DFT results

crystal	case	functional	remark	result
Si(111) with one H bonded to every outermost Si atom	etch step (*Si)SiH2Cl + H2O(g) → *SiH + SiH2Cl(OH)(g) (H2O breaking the last Si-Si back bond), 1.15 nm² surface cell	transition-state theory on rev-vdW-DF2//r2SCAN+rVV10	r2SCAN+rVV10 missed its lab check on barriers	log10 of the rate of passing over the activation barrier in s⁻¹ per available site, gas reactant at 1 Torr, 25 °C -16.4; log10 of the rate of passing over the activation barrier in s⁻¹ per available site, gas reactant at 1 Torr, 250 °C -8.4; log10 of the rate of passing over the activation barrier in s⁻¹ per available site, gas reactant at 1 Torr, 600 °C -4.0; log10 of the rate constant (s⁻¹) from the adsorbed state at 25 °C -9.8; log10 of the rate constant (s⁻¹) from the adsorbed state at 250 °C -1.0
OH-terminated SiO2(101) (α-cristobalite, single silanols, 4.9 OH nm⁻²)	etch step (*O)GeF3 + HCl(g) → *OH + GeClF3(g) (HCl breaking the last Ge-O back bond; once the site has reacted with 2 HF; Ge in place of the reacting Si atom; the site also has a dative bond to *OH), 1.63 nm² surface cell	transition-state theory on HSE06-D3(BJ)//r2SCAN+rVV10	r2SCAN+rVV10 missed its lab check on barriers	log₁₀[r(1 Torr, 25 °C)/s⁻¹] for reaction from the gas phase (r per free site) -8.6; log₁₀[r(1 Torr, 250 °C)/s⁻¹] for reaction from the gas phase (r per free site) -3.9; log₁₀[r(1 Torr, 600 °C)/s⁻¹] for reaction from the gas phase (r per free site) -1.2; log10 of the rate constant in s⁻¹ for reaction from the adsorbed state at 25 °C -5.2; log10 of the rate constant in s⁻¹ for reaction from the adsorbed state at 250 °C 2.2; log10 of the rate constant in s⁻¹ for reaction from the adsorbed state at 600 °C 6.1